r²SCAN ΔSCF on r²SCAN+rVV10 geometries gives a C atom (bonded to 3 H and Al, and to Cu of the surface) of intact adsorbed AlMe3 on pristine Cu(111) (1.14 nm⁻² coverage) (remark: its lab check passed, but had no case like this) a C 1s core-level binding energy (CLBE, Fermi-level reference, aligned to one measured peak) of 283.43 eV.

RPBE ΔSCF on r²SCAN+rVV10 geometries predicts that a C atom (in C2H4; bonded to 2 H and C, and to 2 Mo of the surface) of the adsorbed product of the step Et* → CH2=CH2* + H* (earlier: Et is adsorbed alone) on bare Mo(110) (coverage 0.89 per nm²) (remark: the product may have lower forms) has a C 1s core-level binding energy (CLBE, Fermi-level reference, aligned to one measured peak) of 284.03 eV.

PBEsol ΔSCF on r²SCAN+rVV10 geometries predicts that a C atom (in a molecule with no bond to the surface; bonded to O and 2 C) of intact adsorbed acetone on amorphous SiO2 surface at a coverage of 4.1 OH per nm² (0.69 nm⁻² coverage) (remark: its lab check passed, but had no case like this; one small patch, and a learned potential made the glass; the surface is metastable, as it has a lower form; at best metastable, as a reacted form is lower; less sure, as electrons probably drifted into a level that the hole pulls down) has a C 1s core ionization energy (relative to the vacuum level of the surface with no adsorbate, calibrated using one experimental peak) of 294.15 eV.

HSE06 ΔSCF on r²SCAN+rVV10 geometries gives a C atom (bonded to 3 H and C; C-C 1.51 Å) of intact adsorbed AlMe2(OiPr) on clean amorphous InGaZnO4 surface (0.86 nm⁻² coverage) (remark: its lab check passed, but had no case like this; one small patch, and a learned potential made the glass) a C 1s core ionization energy (relative to the vacuum level of the surface with no adsorbate, calibrated using one experimental peak) of 290.52 eV.

RPBE ΔSCF on r²SCAN+rVV10 geometries predicts that a C atom (bonded to 2 C and S, and to W of the surface) of intact adsorbed PhSH on bare W(110) (coverage 0.88 per nm²) (remark: its lab check passed, but had no case like this; at best metastable, as a reacted form is lower) has a C 1s core-level binding energy (CLBE, Fermi-level reference, aligned to one measured peak) of 284.70 eV.

PBEsol ΔSCF on r²SCAN+rVV10 geometries gives a C atom (bonded to H and 2 C) of intact adsorbed hexafluoroacetylacetone (enol) on amorphous HfO2 with 6.7 OH per nm² (coverage 0.84 per nm²) (remark: its lab check passed, but had no case like this; one small patch, and a learned potential made the glass; at best metastable, as a reacted form is lower; a bond of the surface opens) a C 1s core ionization energy (relative to the vacuum level of the surface with no adsorbate, calibrated using one experimental peak) of 289.46 eV.

PBEsol ΔSCF on r²SCAN+rVV10 geometries gives a C atom (bonded to O and 2 C) of intact adsorbed hexafluoroacetylacetone (enol) on Ir(111), with a quarter layer of O in fcc hollows (2×2) (coverage 0.98 per nm²) (remark: its lab check passed, but had no case like this; a bond of the surface opens) a C 1s core-level binding energy (CLBE, Fermi-level reference, aligned to one measured peak) of 285.47 eV.

HSE06 ΔSCF on r²SCAN+rVV10 geometries predicts that a C atom (in C12H30HfN3; bonded to 3 H and C; one of 6 alike) of the adsorbed product of the step O-H* + Hf(NEt2)4 → O-Hf(NEt2)3* + HNEt2 on surface-hydroxylated (0001) α-Al2O3 (areal density of bridging OH = 15.3 nm⁻²) (0.73 nm⁻² coverage) (remark: its lab check passed, but had no case like this; the product may have lower forms) has a C 1s core ionization energy (relative to the vacuum level of the surface with no adsorbate, calibrated using one experimental peak) of 288.69 eV.

HSE06 ΔSCF on r²SCAN+rVV10 geometries predicts that a C atom (in C5H6F3O2; bonded to H and 2 C) of reacted trifluoroacetylacetone (enol) (turned into C5H6F3O2 (with H from the slab, on Si)) on H-terminated Si(100)-(2×1) (one H per dimer atom) (0.85 nm⁻² coverage) (remark: its lab check passed, but had no case like this; other products may be lower) has a C 1s core ionization energy (relative to the vacuum level of the surface with no adsorbate, calibrated using one experimental peak) of 288.93 eV.

r²SCAN ΔSCF on r²SCAN+rVV10 geometries gives a C atom (in C2H5S; bonded to 2 H, C and S) of reacted EtSH (split into C2H5S (on Rh) and H (on Rh)) on pristine Rh(111) (1.01 nm⁻² coverage) (remark: its lab check passed, but had no case like this; other products may be lower) a C 1s core-level binding energy (CLBE, Fermi-level reference, aligned to one measured peak) of 284.91 eV.

r²SCAN ΔSCF on r²SCAN+rVV10 geometries gives a C atom (bonded to 2 F and C, and to Ru of the surface; C-F 1.35 to 1.48 Å, C-C 1.50 Å, C-surface Ru 2.10 Å) of intact adsorbed hexafluorobutadiene on pristine Ru(0001) (0.99 nm⁻² coverage) (remark: its lab check passed, but had no case like this) a C 1s core-level binding energy (CLBE, Fermi-level reference, aligned to one measured peak) of 287.17 eV.

r²SCAN ΔSCF on r²SCAN+rVV10 geometries predicts that a C atom (bonded to H and 2 C; the highest in binding energy of 3 such; one of 2 alike) of gaseous toluene (isolated-molecule calculation) has a C 1s binding energy (referenced to the vacuum level, calibrated to one measured line) of 290.15 eV, a C 1s CLS relative to C coordinated to 4 H in an isolated CH4 molecule of -0.69 eV, a C 1s XPS shift due to initial-state effects, relative to C with 4 bonded H neighbors in CH4 vapor of 0.65 eV and an electronic relaxation part of the carbon 1s XPS shift, referenced to C attached to 4 H in CH4 vapour of -1.34 eV.

HSE06 ΔSCF on r²SCAN+rVV10 geometries gives a C atom (bonded to H, 2 C and La; C-C 1.41 Å, C-La 2.85 Å; one of 6 alike) of gaseous tris(isopropylcyclopentadienyl)lanthanum (La(iPrCp)3) (isolated-molecule calculation) (remark: its lab check passed, but lacked some of these elements) a C 1s binding energy (referenced to the vacuum level, calibrated to one measured line) of 289.23 eV and a C 1s CLS relative to C coordinated to 4 H in an isolated CH4 molecule of -1.61 eV.

r²SCAN ΔSCF on r²SCAN+rVV10 geometries predicts that a C atom (in C6H5S; bonded to H and 2 C; one of 5 alike) of reacted PhSH (split into C6H5S (on Zr) and H (on O)) on surface-hydroxylated m-ZrO2(-111) (4.5 OH_br/nm²) (0.75 nm⁻² coverage) (remark: its lab check passed, but had no case like this; other products may be lower) has a C 1s core ionization energy (relative to the vacuum level of the surface with no adsorbate, calibrated using one experimental peak) of 288.88 eV.

PBEsol ΔSCF on r²SCAN+rVV10 geometries predicts that a C atom (in C4H12NSi; bonded to 3 H and N; one of 2 alike) of reacted SiMe2(NMe2)2 (split into C4H12NSi (on Al and N) and C2H6N (on Al)) on clean (10-10)-oriented AlN surface (1.08 nm⁻² coverage) (remark: its lab check passed, but had no case like this; other products may be lower) has a C 1s core ionization energy (relative to the vacuum level of the surface with no adsorbate, calibrated using one experimental peak) of 290.93 eV.

PBEsol ΔSCF on r²SCAN+rVV10 geometries predicts that a C atom (bonded to 3 H and Si; one of 3 alike) of intact adsorbed SiMe3Cl on clean (100)-oriented TiN surface (0.86 nm⁻² coverage) (remark: its lab check passed, but had no case like this; at best metastable, as a reacted form is lower; the hole is probably overscreened in this small cell) has a C 1s core-level binding energy (CLBE, Fermi-level reference, aligned to one measured peak) of 285.69 eV.